Formula, Symmetry, Functional, Remark, Result
"Fm-3m Pt(111) on Pnnm FeP2(010), fit 3", -, r2SCAN+rVV10 with HSE06 band edges, this method failed a lab check: a barrier's change between two metals on one substrate, n-type Schottky barrier height 0.416 eV; p-type Schottky barrier height 1.20 eV
cubic cesium hydride (100) on a cubic barium stannate (100) substrate, -, r2SCAN+rVV10, -, W_sep 1.65 J m⁻²; minimum interfacial distance 1.82 Å; interfacial dipole shift -2.94 eV
cubic boron phosphide (110) on a monoclinic lutetium niobate (110) substrate, -, r2SCAN+rVV10, -, W_sep 1.15 J m⁻²; minimum interfacial distance 1.48 Å; interfacial dipole shift 2.13 eV
Pnnm Pd2B(101) on R-3 CaPdF6(01-12), -, r2SCAN+rVV10 with HSE06 band edges, this method failed a lab check: a barrier's change between two metals on one substrate, n-type Schottky barrier height 1.03 eV; p-type Schottky barrier height 3.40 eV
"hexagonal gallium nitride (10-10) on a t-ZrO2(101) substrate, lattice match 2", -, r2SCAN+rVV10, -, W_sep 1.43 J m⁻²; minimum interfacial distance 1.86 Å; interfacial dipole shift 0.359 eV
tetragonal BST50(110) [perovskite (100)] deposited on cubic cadmium sulfide (110), -, r2SCAN+rVV10 with HSE06 band edges, -, valence band offset of BaSrTi2O6 with respect to CdS -1.45 eV; conduction band offset of BaSrTi2O6 with respect to CdS -0.257 eV
2D heterostructure calcium hydroxide/BiBrTe, -, HSE06 with r2SCAN's spin-orbit shift, -, calculated bandgap of BiBrTe 1.41 eV; calculated bandgap of Ca(OH)2 5.13 eV
"tetragonal molybdenum disilicide (110) on a trigonal praseodymium oxysulfide (0001) substrate, lattice match 4", -, r2SCAN+rVV10, -, minimum interfacial distance 1.74 Å; interfacial dipole shift 1.27 eV
"Ga0.8125Al0.1875As/magnesium sulfide, strained to Ge (110)", -, HSE06 with spin–orbit coupling, -, valence band offset of Ga0.8125Al0.1875As with respect to MgS 2.68 eV; calculated bandgap of Ga0.8125Al0.1875As 1.54 eV; calculated bandgap of MgS 4.53 eV
monoclinic CuAl(11-2) on an orthorhombic calcium orthostannate (010) substrate, -, r2SCAN+rVV10, this method failed a lab check: work of separation, W_sep 2.18 J m⁻²
trigonal magnesium antimonide (10-11) on a cubic boron arsenide (110) substrate, -, r2SCAN+rVV10, -, W_sep 0.598 J m⁻²; minimum interfacial distance 2.24 Å; interfacial dipole shift -1.56 eV
SrCa2O3, Immm, r2SCAN meta-GGA, -, calculated band gap 4.00 eV
orthorhombic titanium monosilicide (210) on a tetragonal tungsten disilicide (001) substrate, -, r2SCAN+rVV10, -, W_sep 2.65 J m⁻²; minimum interfacial distance 2.26 Å; Φ(TiSi) − Φ(WSi2) -0.138 eV
nickel monoaluminide (110) bonded to magnesium oxide (001), -, r2SCAN+rVV10 with HSE06 band edges, -, n-type Schottky barrier height 3.53 eV
AlIn on amorphous Al2O3, -, r2SCAN with HSE06 band edges, a learned potential made the glass; doubtful, p-type Schottky barrier height 4.48 eV
4H-SiC/beryllium oxide interface, -, r2SCAN meta-GGA, a learned potential made the glass, volumetric mass density of the gate dielectric 2.38 g/cc; ion-clamped dielectric constant of the insulator 2.65